SCAN predicts that Al2GaP3 [P3m1, trigonal] (remark: doubtful: it includes the strain energy of another functional's geometry) has a formation energy from the elements of -0.66 eV atom⁻¹.
DFT (PBEsol) predicts that LaTiO2Se [P4/mmm] has a formation energy from the elements of -2.39 eV atom⁻¹.
DFT (r2SCAN) gives ScCu2InO4 [C2/m, monoclinic] ((010) biaxial strain, ε = +3%) a d_max from In to its first coordination shell of 2.264 Å and a strain along the (010) plane normal of -2.385 %.
DFT (PBE) predicts that Sn5Bi [R-3m, rhombohedral] has a formation energy from the elements of 0.09 eV atom⁻¹.